DFT results

cubic Sc4NiPt3Cu4Sn4 (P-43m) ((001) plane strained biaxially by +3%, remaining dimensions unchanged) was studied in PET-OMat-S (machine-learned potential), where its energy relative to the unstrained cell equals 21.33 meV/atom and its mean in-plane stress, positive in tension equals 6.236 GPa.
rhombohedral Sr2PtLi (R3m) was studied in r2SCAN, where its calculated band gap equals 0.0 eV.
CsCl-type NiTi (under 4 GPa pressure) was studied in LDA, where its density of states within about 0.2 eV of the Fermi level equals 1.377 states/eV per atom and its mean Fermi velocity equals 3.456 10⁵ m/s.
carbon dioxide-III (under 6 GPa pressure) was studied in DD-r²SCANH, where its calculated smallest direct gap equals 12.45 eV.
cubic NbRuCu4 (F-43m) was studied in HSE06, where its bulk modulus equals 197 GPa.
Within r2SCAN, orthorhombic PbHgSe2 (Pnma) is found to have a density of 8.163 g/cm³, a mean distance to the nearest neighbour of 2.681 Å, a lattice constant a of 7.753 Å, a lattice constant b of 4.181 Å, a lattice constant c of 14.20 Å and a shortest distance from Pb to another atom of 2.948 Å.
Within r²SCAN+rVV10, CuNCO (Cm) (+2.4% uniaxial strain along [010]) (remark: doubtful) is found to have a hole mass (harmonic mean over directions) of 3.908 m_e.
monoclinic In4CuO7 (C2/m) was studied in MACE-MPA-0 (machine-learned potential), where its bulk modulus equals 103 GPa.